Simulation summary

Bi3RhZrIr3O14 [R-3m], (11-20) surface by DFT-r2SCAN → surface energy σ 1.2 J/m2
cobalt aluminum silicide (Co5AlSi2) [Immm], (001) face by DFT-PBEsol → surface energy σ 2.0 J/m2
Cs4SiI3(210) surface [I-43m] by DFT-r2SCAN → surface energy σ 0.1 J/m2
CsMoO3F(201) surface [P4bm] by r2SCAN+rVV10 → surface energy σ 0.5 J/m2
Ge(111) surface [I4_1/a] by DFT-r2SCAN → surface energy σ 0.8 J/m2 [experimental value: Ge (Fd-3m): surface energy = 1.06 J/m² ((111) face, near liquid nitrogen temperature)]
vanadium chromium carbide (VCr2C) [Cmcm], (010) face, treated as non-magnetic by DFT-r2SCAN → surface energy σ 3.0 J/m2
NaCrP2S6(10-2) surface [P2_1/c] by DFT-r2SCAN → surface energy σ 0.1 J/m2
Cu3In3Ga2P2S6(101) surface [I-42m] by r2SCAN+rVV10 → surface energy σ 0.7 J/m2
calcium silicide (Ca2Si) [P4/nmm], (101) face by DFT-r2SCAN (remark: perhaps lowered by a distortion) → surface energy σ 0.7 J/m2
tantalum molybdenum carbide (Ta2Mo2C3) [R-3m], (10-17) face by DFT-r2SCAN → surface energy σ 1.9 J/m2
intermetallic MoCr2Al8(113) surface [C2/m] by DFT-r2SCAN → surface energy σ 1.3 J/m2
cobalt silicide (CoSi) [P2_1/c], (001) face, treated as non-magnetic by DFT-r2SCAN → surface energy σ 2.0 J/m2